* IGZO (InGaZnO4) (space group P2/m, #10), defect pair of a Zn-on-Ga antisite defect and a W dopant on an In site (Zn_Ga–W_In), Ga and Zn ordered in rows, charge 0, spin 1, on the In site with 6 O at a mean 2.19 Å, about Cs symmetry, nucleus: Ga with 5 O at 1.86 to 2.16 Å, 3.6 Å from the atom with the most spin: DFT-HSE06 (remark: sensitive to the k-mesh) ⁶⁹Ga quadrupole coupling constant 15.1 MHz, EFG asymmetry parameter η 0.03, Voronoi spin population of the atom 0.001 electrons, l = 0 projected spin population in the atom's PAW sphere 0.001 electrons, p-orbital spin population in the atom's PAW sphere 0.001 electrons
* Al3As4In (space group P-43m, #215), Sn dopant on an In site (Sn_In), ordered compound, μi set to the pure elements: DFT-HSE06 (remark: not checked against measurements) formation energy for EF in the middle of the band gap 0.69 eV, q minimizing the formation energy E_f(q) at EF = Eg/2 above the VBM 1 e, formation energy in the +1 charge state with the Fermi level at the valence band maximum -0.39 eV, formation energy in the 0 charge state with the Fermi level at the valence band maximum 1.64 eV, formation energy in the -1 charge state with the Fermi level at the valence band maximum 3.72 eV